First-principles data

Ti5Si4(001)/LaP(100) by r2SCAN+rVV10 (remark: this method failed a lab check: work of separation) -> ideal work of separation 1.85 J m-2
TiC(100)/Ti2InN(0001) by r2SCAN+rVV10 -> ideal work of separation 4.15 J m-2, minimum distance across the interface d_min 2.16 angstrom, contact potential difference V_CPD -0.262 eV
α-W(100)/InNbO4(010) by r2SCAN+rVV10 (remark: this method failed a lab check: work of separation) -> ideal work of separation 2.94 J m-2
Pm-3m Ba3SnO(100) on Fm-3m Cu(100), fit 2 by r2SCAN+rVV10 -> ideal work of separation 1.66 J m-2, minimum distance across the interface d_min 3.04 angstrom, contact potential difference V_CPD -1.99 eV
F-43m InP(110) on Pmc21 ScAlN2(110) [wurtzite (10-10)], fit 2 by r2SCAN+rVV10 -> ideal work of separation 1.21 J m-2, minimum distance across the interface d_min 1.76 angstrom, interface dipole (ID) 1.68 eV
Fd-3m LiZn(100) on P-421c Pd4Se(110), fit 3 by r2SCAN+rVV10 -> ideal work of separation 3.12 J m-2, minimum distance across the interface d_min 2.40 angstrom, contact potential difference V_CPD -1.56 eV
AlInAs2(100) [zincblende (110)]/Na2HgO2(110) by r2SCAN+rVV10 -> ideal work of separation 1.17 J m-2, minimum distance across the interface d_min 1.74 angstrom, interface dipole (ID) 2.66 eV
Hf2Te(001)/TiSi2(111) [Fddd] by r2SCAN+rVV10 -> ideal work of separation 1.21 J m-2, minimum distance across the interface d_min 2.64 angstrom, contact potential difference V_CPD -1.02 eV
NiSi2(111)/Hf(10-10), fit 4 by r2SCAN+rVV10 -> ideal work of separation 3.66 J m-2, minimum distance across the interface d_min 2.59 angstrom, contact potential difference V_CPD 0.557 eV
TaC(100)/TaNi2(001) by r2SCAN+rVV10 -> ideal work of separation 4.21 J m-2, minimum distance across the interface d_min 1.88 angstrom, contact potential difference V_CPD -1.59 eV
V3B4(110)/Cu(100), fit 4 by r2SCAN+rVV10 -> ideal work of separation 3.41 J m-2, minimum distance across the interface d_min 2.02 angstrom, contact potential difference V_CPD 0.232 eV
Fm-3m Rb2TeCl6(100) on Pa-3 MgTe2(100) by r2SCAN+rVV10 -> ideal work of separation 0.268 J m-2, minimum distance across the interface d_min 2.57 angstrom, interface dipole (ID) -1.64 eV
IrAs3(100)/NaCl(100) by r2SCAN+rVV10 -> ideal work of separation 0.187 J m-2, minimum distance across the interface d_min 3.06 angstrom, interface dipole (ID) 0.292 eV
BaBr2(001)/SnO2(101), fit 3 by r2SCAN+rVV10 -> ideal work of separation 0.744 J m-2, minimum distance across the interface d_min 2.66 angstrom, interface dipole (ID) -0.801 eV
YPt3(111)/ScPt3(111) by r2SCAN+rVV10 -> ideal work of separation 4.29 J m-2, minimum distance across the interface d_min 2.80 angstrom, contact potential difference V_CPD -0.644 eV
Hf(10-11)/VH2(110), fit 3 by r2SCAN+rVV10 -> ideal work of separation 3.46 J m-2, minimum distance across the interface d_min 2.00 angstrom, contact potential difference V_CPD 0.0540 eV
BaPdS2(010)/WSe2(0001) by r2SCAN+rVV10 -> ideal work of separation 0.433 J m-2, minimum distance across the interface d_min 3.48 angstrom, interface dipole (ID) -0.590 eV
P63/mmc InSe(0001) on R-3m NaInSe2(10-11), fit 2 by r2SCAN+rVV10 -> ideal work of separation 0.225 J m-2, minimum distance across the interface d_min 2.96 angstrom, interface dipole (ID) 0.221 eV
Cu(111)/YSb(100) by r2SCAN+rVV10 -> ideal work of separation 1.88 J m-2, minimum distance across the interface d_min 2.61 angstrom, contact potential difference V_CPD 0.865 eV
CaTiO3(100)/Cu3VS4(110) by r2SCAN+rVV10 -> ideal work of separation 0.922 J m-2, minimum distance across the interface d_min 1.90 angstrom, interface dipole (ID) -0.0468 eV
Pt(111)/TaSe3(10-2), fit 4 by r2SCAN+rVV10 -> ideal work of separation 1.29 J m-2, minimum distance across the interface d_min 2.36 angstrom, contact potential difference V_CPD 0.487 eV
IrO2(110)/TiC(100) by r2SCAN+rVV10 -> ideal work of separation 2.61 J m-2, minimum distance across the interface d_min 1.43 angstrom, contact potential difference V_CPD 1.41 eV
tetragonal BaTiO3(210)/BeO(10-10) by r2SCAN+rVV10 -> ideal work of separation 1.67 J m-2, minimum distance across the interface d_min 1.60 angstrom, interface dipole (ID) -0.641 eV
Ag(111)/GaAsO4(0001), fit 3 by r2SCAN+rVV10 (remark: this method failed a lab check: work of separation) -> ideal work of separation 1.21 J m-2